Mg3HgTe2Se2 (space group Cmm2) by mBEEF => mixing energy relative to Mg3HgTe4 and Mg3HgSe4 in the P-43m structure 14.39 meV/atom